With DFT-r2SCAN, we obtain for intermetallic Ca₂Au₃In₆ [P6̄2m, #189] a cell volume per atom of 25.0 Å^3/atom.

Calculations on Y6Ga2Bi [Immm] with DFT-r2SCAN yield an Y-site μ_spin magnitude (incl. SOC) of 0.21 μ_B.

Calculations on the magnesium iridium boride MgIr₄B₃ [Pmmm, #47] with DFT-r2SCAN yield an unscreened plasma frequency of 5.09 eV, an RMS Fermi velocity of 6.66 ×10⁵ m/s, a bulk resistivity × electron mean free path of 13.5 ×10⁻¹⁶ Ω m², a ħω_p,min of 3.40 eV, a largest principal value of ωp of 6.18 eV and a figure of merit ρλ along the optimal transport axis of 9.27 ×10⁻¹⁶ Ω m².

With DFT-r2SCAN, we obtain for the potassium platinum fluoride KPtF₆ [R3̄, #148] a number of 3p electrons per potassium atom in filled states of 6.0, a centre of gravity of the occupied K 3p states with respect to the Fermi energy of -10.31 eV, a number of 5d electrons per platinum atom in filled states of 7.0, a centre of gravity of the occupied Pt 5d states with respect to the Fermi energy of -4.37 eV, a number of 2p electrons per fluorine atom in filled states of 5.5 and a centre of gravity of the occupied F 2p states with respect to the Fermi energy of -3.20 eV.